crystal, symmetry, expt., theory, density [g/cm³], energy above competing phases [meV/atom], cohesive energy [eV/atom]
ordered Sb₂Te₀.₅Se₂.₅, "P2₁/c, No. 14", -, r²SCAN+rVV10, 5.64, 29, 2.94
gamma-Ag2WO4, Fd-3m, "Ag2WO4 (high-temperature, Pnn2): density 7.88 g/cm³", r2SCAN, 7.54, 19, 4.96